{"formula": "SnMo6S8", "sg": "R-3", "case": "r2SCAN structure", "xc": "r2SCAN + Boltzmann transport with a constant mean free path", "remark": "not checked against measurements", "orbital contribution to the transverse MR ratio (3-axis avg., B·λ = 100 T·nm) [%]": 2.0, "orbital contribution to the transverse MR ratio (3-axis avg., B·λ = 1000 T·nm) [%]": 52, "three-axis-averaged longitudinal orbital magnetoresistance at Bλ = 100 T·nm [%]": 1.2, "three-axis-averaged longitudinal orbital magnetoresistance at Bλ = 1000 T·nm [%]": 25}
{"formula": "reaction [Y(H2O)8]³⁺ + C2H3O2⁻ ⇌ [Y(C2H3O2)(H2O)6]²⁺ + 2 H2O in aqueous solution", "case": "ligand, in any protonation state: acetate", "xc": "PBE0-D3(BJ)/SMD//B3LYP-D4 with 12 explicit outer waters", "remark": "the same calculation in ωB97M-V/SMD missed its lab check; the method's mean absolute error on like measurements is 2.2 log units", "log K for binding at 25 °C": 6.3}
{"formula": "Σ73 (981)[-111] symmetric tilt grain boundary in bcc W", "xc": "r²SCAN", "remark": "not checked against measurements", "work of separation into two free surfaces [J/m²]": 5.38}
{"formula": "gas-phase ligand exchange NiCp2 + AlH3 → NiHCp + AlH2Cp", "xc": "transition-state theory with Eckart tunneling on PBE0-D3(BJ)//ωB97X-D3(BJ)", "remark": "not checked against measurements; in ωB97M-V at 300 °C it's limited by the products' separation, so only an upper bound; overstated, as the saddle lies below the reactants", "log₁₀[k∞(100 °C)/(cm³ molec⁻¹ s⁻¹)]": -17.4, "log₁₀[k∞(200 °C)/(cm³ molec⁻¹ s⁻¹)]": -15.0, "log₁₀[k∞(300 °C)/(cm³ molec⁻¹ s⁻¹)]": -13.5, "log₁₀[k∞(400 °C)/(cm³ molec⁻¹ s⁻¹)]": -12.7}